formula, space group, case, theory, remark, wavenumber of the lowest-lying optical phonon at the Brillouin zone centre (negative if imaginary) [1/cm]
C (carbon), -, "2D slab, in-plane uniaxial ε = -1%, ⊥ shortest lattice translation", DFT (PBEsol), -, 873.3
hexagonal vanadium titanium carbide (VTiC2), P-6m2, -, DFT (PBEsol), -, 324.7
hexagonal vanadium molybdenum nitride (VMoN2), P-6m2, "biaxial ε_∥ = +2%, (0001) plane", MACE-MPA-0 (machine-learned potential), -, 91.13
cubic Al4Sb3N, P-43m, -, DFT (PBEsol), -, 58.87
Fe2Co3Ni3, Pmmm, -, EAM (force field), -, 145.5
monoclinic tantalum oxide (Ta5O12), C2, -, CHGNet 0.3.0 (machine-learned potential), doubtful: it relaxed to a cell whose proportions differ from the given one's by over 8%, 52.48
tetragonal yttrium scandium indium nitride (YSc2InN4), I-4m2, under uniaxial strain of -1% in the [001] direction, DFT (PBEsol), -, 136.4
trigonal S (sulfur), P3221, "biaxial ε_∥ = +0.75%, (0001) plane", PBEsol+D3, -, 27.18